Computed values

Q: What does r2SCAN+rVV10 give for monoclinic TlAsSe3 [P2_1]?
A: The magnetic moment is 0.00 μB/atom.

Task: estimate the r2SCAN+rVV10 result for orthorhombic Hf4C3O [Cmmm].
Answer: magnetic moment 0.00 μB/atom

Q: What does r2SCAN+rVV10 give for tetragonal Sr6Bi3O2 [I4/mmm]?
A: The magnetic moment is 0.00 μB/atom.

Q: What does DFT (PBEsol) give for TbRh3Sn2 [P-3m1] (remark: 4f moments left out)?
A: The magnetic moment is 0.00 μB/atom.

In experiments on FeF2 (amorphous), the saturation moment per atom is 1.3 μB (film, approximate; saturated at high field, below 21 K, magnetization).
Q: What does r2SCAN+U give for rutile FeF2 [P4_2/mnm]?
A: The magnetic moment is 0.00 μB/atom.

Q: What does r2SCAN meta-GGA give for orthorhombic LiCdVO4 [Cmcm]?
A: The magnetic moment is 0.00 μB/atom.

Task: estimate the PBE0 result for CaF2 [Fm-3m].
Answer: magnetic moment 0.00 μB/atom

Task: estimate the r2SCAN meta-GGA result for orthorhombic Ca5Sn2As6 [Pbam].
Answer: magnetic moment 0.00 μB/atom

Q: What does r2SCAN+rVV10 give for cubic YTi3N4 [Pm-3m] (remark: the magnetic order is undecided)?
A: The magnetic moment is 0.00 μB/atom.

Task: estimate the r2SCAN meta-GGA result for orthorhombic Y15TaSi16 [Cmm2].
Answer: magnetic moment 0.00 μB/atom

Task: estimate the r2SCAN+rVV10 result for orthorhombic Sm2In3Sn3 [Pmmm] (remark: 4f moments left out).
Answer: magnetic moment 0.00 μB/atom

Q: What does HSE06 hybrid DFT give for zinc-blende BePo [F-43m]?
A: The magnetic moment is 0.00 μB/atom.